1. Ga2InRh2La3 [Amm2]: DFT-r2SCAN formation energy -0.72 eV/atom
2. Au3BaSi [I4mm], Zn_Au center (9-fold site), substitution level 1/15: DFT-r2SCAN lattice constant a 4.708 Å, lattice constant c 10.18 Å, mean distance from the doped site to its nearest neighbour 2.501 Å, change in volume per atom -0.267 %
3. Zn3LaN3 [P63/mmc], Al_Zn center (4-fold site), substitution level 1/18: DFT-r2SCAN (remark: doubtful) net spin moment of the cell 0.250 μB, largest spin moment on one atom 0.034 μB
4. KNaPdS2 [Cmc21], (010) surface, 22.0 Å film: DFT (LDA) electron affinity 3.64 eV
5. alpha-molybdenum diboride [P6/mmm], (11-20) facet, slab thickness = 7.5 Å: r2SCAN+rVV10 (remark: doubtful: it includes the strain energy of another functional's geometry) surface energy 2.62 J/m2
6. FeIn2O4 [I41/amd]: DFT-r2SCAN spin polarisation near the Fermi level -90.26 %, largest spin moment on one atom 3.516 μB
7. SnSrF6 [P312], Pb_Sn center, substitution level 1/6: DFT-HSE06 lattice constant a 5.574 Å, lattice constant c 5.311 Å, mean distance from the doped site to its 6 nearest neighbours 2.062 Å, change in volume per atom 0.976 %
8. ordered In0.5Ga0.5AlO3 [C2/c], (001) facet, slab thickness = 10.4 Å: r2SCAN+D3(BJ)-ATM ionization energy 7.19 eV
9. TlHf2C MAX phase, B_C center, substitution level 1/8: vdW-DF-C09 (remark: doubtful: it includes the strain energy of another functional's geometry) substitution energy 1.07 eV
10. Bi2Au3K2Fr [R-3m]: DFT-PBEsol mean electron effective mass 0.15 m_e
11. AlPd3Ni3Ta [Fmm2]: DFT-r2SCAN calculated band gap 0.00 eV
12. SnPb2Br6 [R-3m], V_Sn^0 center, pure-element reservoirs, 36-atom supercell: PET-OMat-S (machine-learned potential) (remark: doubtful: it includes the strain energy of another functional's geometry) formation energy 1.84 eV
13. YbB6 [Pm-3m]: DFT-r2SCAN volume 9.9 Å³/atom
14. Mo2WSe6, two-dimensional structure: WC ionization energy 5.27 eV
15. AuLa2Ge [Fm-3m], (110) facet, slab thickness = 5.3 Å: HISS+SOC (remark: doubtful: it includes the strain energy of another functional's geometry) surface energy 0.79 J/m2
16. Y4N2STe2 [C2/m], neutral H interstitial, 27-atom cell: DFT-r2SCAN (remark: doubtful) net spin moment of the cell 0.169 μB, largest spin moment on one atom 0.010 μB